crystal, symmetry, case, theory, G [GPa], Young's modulus [GPa]
HoNiGe3, Cmmm, -, r2SCAN, 67, 168
antifluorite Be2Si, -, -, r2SCAN, 58, 147
HfTiTc, No. 107, nonmagnetic calculation, r2SCAN, 55.3, 148
TaMoN2, No. 12, -, r2SCAN, 174, 438
Pt4Ga3Ge4, No. 186, -, LDA, 32, 90
NiZr2Te2, No. 166, -, r2SCAN, 18, 46
TiMnCo2Sb2, No. 122, -, r2SCAN, 68, 174
Si2SeS3, No. 5, -, r2SCAN, 13, 31
BaPbSnF6, P4/nmm, -, r2SCAN+U, 20, 50
Pd2Cu, No. 71, -, r2SCAN, 50, 137
Nd4O5Se, No. 164, -, r2SCAN, 51, 135
Ga2AlSe3, No. 165, -, r2SCAN, 14, 34
ZrVZn4, P4/mmm, -, r2SCAN, 50, 129
Ti3IrO8, No. 113, -, r2SCAN+U, 103, 271
Zr2Si (dizirconium silicide), No. 140, -, r2SCAN+rVV10, 98, 236
TiNiB2, No. 63, -, r2SCAN, 190, 458
Zr8O2N7, No. 164, -, r2SCAN, 96, 235
Al2BiAs, I-42d, -, r2SCAN+rVV10, 34, 86
RbAgHfTe2S, No. 11, -, r2SCAN, 18, 45
Mg5RhPd5Pb, No. 123, -, r2SCAN, 31, 86
SrBiO3, No. 12, -, r2SCAN, 49, 131
LaHf2TaC2N2, No. 166, -, r2SCAN, 165, 403
Hf2Zr2TiC3N2, No. 12, -, PBEsol, 191, 460
Ga3Zr8Si5Te8, P-4m2, -, r2SCAN, 34, 80